First-principles data

1. PdPS (space group No. 15): r2SCAN+rVV10 density 5.17 g/cm³, energy above competing phases -60 meV/atom, cohesive energy 4.20 eV/atom [expt.: PdPS (Pbcn): density 5.23 g/cm³ (single crystal, from lattice constants, X-ray diffraction)]
2. Si: silicon with 2 B added and 1 Si removed, structure c02dc7: r2SCAN energy from the start -0.81 eV
3. threefold-coordinated oxygen vacancy adjacent to Ta and La in HfO2 at Δμ(O) = −2.5 eV: HSE06 (remark: Fermi level 2 eV below the conduction edge) formation energy 4.08 eV
4. NaSrAlTeO6 (space group No. 216): r2SCAN net magnetic moment 0.0 μB per atom
5. La3Sc (space group No. 221), (1 1 0) slab: PBE surface energy 0.9 J/m²
6. BaAsS3 (space group No. 12): r2SCAN+rVV10 density 3.92 g/cm³, energy above competing phases 69 meV/atom, cohesive energy 4.02 eV/atom
7. Rb2Pt3S4 (space group No. 69): r2SCAN density 6.42 g/cm³, energy above competing phases -2 meV/atom, cohesive energy 4.23 eV/atom
8. thallium-doped SnS with a dopant concentration of 10^18.8 cm⁻³, grown at 350 °C and anion share 1: VASP (PBEsol with hybrid band edges) (remark: an upper limit) log10 of the compensating charge per cm³ 12